Pt2Cm2O7 (No. 227) by r2SCAN => calculated minimum direct band gap 1.50 eV